We ran transition-state theory on optB88-vdW//r2SCAN+rVV10 (no better than guessing on published processes) on the initial uptake of (cyclopentadienyl)tris(dimethylamido)hafnium with no inhibitor on bare Cu(111) versus methylated amorphous SiO2 (a model of SiOCH), with 2.8 Si-CH3 and 1.4 OH per nm² (precursor pressure at the surface 10 Pa) (remark: r2SCAN+rVV10 missed its lab check on sticking probabilities; first steps on ideal surfaces, not a film's selectivity; one patch of a glass that a learned potential made; the slab may have a lower form; this approach missed its lab check on selectivity; uptake on Cu(111) may be too high) and found that its orders of magnitude by which uptake on Cu(111) is faster than on SiOCH at 150 °C is -0.1, its orders of magnitude by which uptake on Cu(111) is faster than on SiOCH at 250 °C is -0.8 and its orders of magnitude by which uptake on Cu(111) is faster than on SiOCH at 350 °C is -1.6.